With r²SCAN, we obtain for B6NP5 [Pmm2] (-3% biaxial strain in the (001) plane) a mean electron effective mass of 0.37 electron masses.